First-principles data

We ran PBEsol+D3(BJ) on tetragonal Cs$_2$N$_3$Cl (P4/mbm) and found that its effective mass of electrons is 0.87 mₑ.
We ran DFT-HSE06 on Sr2AgBi (P4/mmm) (started as P4/mmm (form 2)) and found that its calculated band gap is 0.00 eV.